[RPBE at r²SCAN's lattice] 4H-SiC [P63mc], B on C's site next to O on C's site, 4H polytype, charge 0, Cs symmetry: average distance between the defect O atom and 2 neighboring Si atoms = 1.845 angstrom, average distance between the defect B atom and 4 neighboring Si atoms = 1.913 angstrom